Q: What does PBE+D3(BJ) give for a two-dimensional crystal of 2H-LaBr₂ in P6₃/mmc (3 layers thick)?
A: The cleavage energy is 0.26 J/m2.